CrGaS2Br2, sheet; r2SCAN meta-GGA (remark: doubtful); ionisation energy 6.48 eV
ordered Al₁.₅Ga₀.₅Se₃ (space group R3, No. 146); mBJ; theoretical lowest direct band-gap energy E_dir 1.408 eV